First-principles data

Task: estimate the HSE06 result for the ($\mathrm{V_{O}}$–$\mathrm{Sc_{Hf}}$) defect complex in baddeleyite-type HfO$_2$ (charge +2, spin 1/2, on the O site with 3 Hf at a mean 2.08 Å, about C1 symmetry, nucleus: Hf with 7 O at 2.03 to 2.23 Å, 2.19 Å from the atom with the most spin).
Answer: Voronoi spin population of the atom -0.009 electrons and N$_d$↑ − N$_d$↓ in the atom's PAW sphere -0.009 electrons

Task: estimate the PBEsol on HSE06 geometries result for $\mathrm{W_{Si}}$ in 3C-SiC (F-43m, No. 216) (3C polytype, charge +1, spin 1/2, about D2d symmetry, nucleus: Si with 4 C at 1.88 to 1.89 Å, 6.18 Å from the atom with the most spin, mean of 8 alike) (remark: not a gapped ground state in this method).
Answer: Voronoi spin population of the atom 0.003 electrons